MoCo2Al (110) (space group Fm-3m), slab thickness = 8.2 Å by PBEsol → surface energy γ 2.22 J/m2
L12 Fe3Ni (111) (space group Pm-3m), slab thickness = 4.0 Å by LDA (remark: doubtful: it includes the strain energy of another functional's geometry) → surface energy γ 2.72 J/m2